Simulation summary

## Ga1 In1 O4 Zn1 (space group R3m, no. 160), Er atom occupying a Zn lattice site, ordered model, charge +1, no free-carrier scattering, 1e20 defects/cm³
r2SCAN + T-matrix and Boltzmann transport results
remark: this method missed its lab check on dopants that give free carriers; the defect's scattering is probably a little low; the real, disordered material conducts heat much less well
mean phonon-defect scattering rate (0.5 THz): 0.055 ns⁻¹
mean phonon-defect scattering rate (1 THz): 1.2 ns⁻¹
mean phonon-defect scattering rate (1.5 THz): 17 ns⁻¹
mean phonon-defect scattering rate (2 THz): 79 ns⁻¹